CsAuSe (Cmcm) was studied in r2SCAN meta-GGA, where its crystal density equals 6.14 g/cm^3, its formation energy with respect to competing phases equals -29 meV per atom and its E$_{coh}$ per atom equals 3.10 eV atom⁻¹.

Within r²SCAN+rVV10, PdTa$_8$Se (P4/nmm) is found to have a crystal density of 15.19 g/cm^3, a formation energy with respect to competing phases of 0 meV per atom, an E$_{coh}$ per atom of 7.63 eV atom⁻¹ and a total DOS at the Fermi energy of 0.83 per eV per atom.

Within r²SCAN+U, V$_2$CrScO$_6$ (Ibca) is found to have a crystal density of 4.60 g/cm^3 and a formation energy with respect to competing phases of 13 meV per atom.

CrSbS3 (Pnma) was studied in r2SCAN meta-GGA, where its crystal density equals 4.29 g/cm^3, its formation energy with respect to competing phases equals -19 meV per atom and its E$_{coh}$ per atom equals 3.67 eV atom⁻¹.

Within r²SCAN+U, Mn$_4$Li$_5$O$_{10}$ (P1) is found to have a crystal density of 4.11 g/cm^3 and a formation energy with respect to competing phases of 47 meV per atom.

Tl$_4$Pd$_3$Cs$_3$ (R-3m) was studied in r2SCAN meta-GGA, where its crystal density equals 5.25 g/cm^3, its formation energy with respect to competing phases equals 172 meV per atom, its E$_{coh}$ per atom equals 2.31 eV atom⁻¹ and its total DOS at the Fermi energy equals 0.69 per eV per atom.

Within r2SCAN meta-GGA, GaW$_4$VB$_2$ (I4/mcm) is found to have a crystal density of 14.62 g/cm^3, a formation energy with respect to competing phases of 29 meV per atom, an E$_{coh}$ per atom of 6.81 eV atom⁻¹ and a total DOS at the Fermi energy of 0.42 per eV per atom.

Within r²SCAN+rVV10, IrAgRb$_2$Br$_6$ (Fm-3m) is found to have a crystal density of 5.40 g/cm^3, a formation energy with respect to competing phases of 28 meV per atom and an E$_{coh}$ per atom of 3.15 eV atom⁻¹.

Within r2SCAN meta-GGA, indium metal (I4/mmm) is found to have a crystal density of 7.25 g/cm^3, a formation energy with respect to competing phases of 0 meV per atom, an E$_{coh}$ per atom of 2.40 eV atom⁻¹ and a total DOS at the Fermi energy of 0.41 per eV per atom. Measurements on it find a density of 7.31 g/cm³ (distorted ccp) and a cohesive energy of 244 kJ/mol (enthalpy of atomization).

TaRhO$_4$ (Cmmm) was studied in r2SCAN meta-GGA, where its crystal density equals 8.63 g/cm^3 and its E$_{coh}$ per atom equals 6.27 eV atom⁻¹.

Ga$_3$Ti$_2$Hf$_3$ (P6$_3$/mcm) was studied in r2SCAN meta-GGA, where its crystal density equals 9.63 g/cm^3, its formation energy with respect to competing phases equals -49 meV per atom, its E$_{coh}$ per atom equals 5.18 eV atom⁻¹ and its total DOS at the Fermi energy equals 0.55 per eV per atom.

Within r2SCAN meta-GGA, K2FeIO6 (P-3m1) is found to have a crystal density of 4.70 g/cm^3, a formation energy with respect to competing phases of 54 meV per atom and an E$_{coh}$ per atom of 3.67 eV atom⁻¹.

ordered HfGe$_{0.5}$Si$_{0.5}$Se (P4/nmm) was studied in r2SCAN meta-GGA, where its crystal density equals 9.22 g/cm^3, its formation energy with respect to competing phases equals 7 meV per atom, its E$_{coh}$ per atom equals 5.45 eV atom⁻¹ and its total DOS at the Fermi energy equals 0.12 per eV per atom.

Ni$_2$MgLiO$_4$ (Imma) was studied in DFT (PBE), where its crystal density equals 4.86 g/cm^3, its formation energy with respect to competing phases equals 87 meV per atom, its E$_{coh}$ per atom equals 4.59 eV atom⁻¹ and its total DOS at the Fermi energy equals 0.33 per eV per atom.

Within r2SCAN meta-GGA, AgBaP (P6$_3$/mmc) is found to have a crystal density of 5.84 g/cm^3, a formation energy with respect to competing phases of -64 meV per atom and an E$_{coh}$ per atom of 3.65 eV atom⁻¹.

ZrSnS4 (P2/m) was studied in r²SCAN+rVV10, where its crystal density equals 4.05 g/cm^3, its formation energy with respect to competing phases equals 66 meV per atom and its E$_{coh}$ per atom equals 4.72 eV atom⁻¹.